PBEsol predicts that CuAu-ordered GaAlAs2 in P-4m2, No. 115 (uniaxial strain ∥ [001]: -1.2%) has a theoretical band gap of 1.0 eV.
PBE0@PBE gives K4ZnP2 in R-3m, No. 166 a theoretical band gap of 2.3 eV.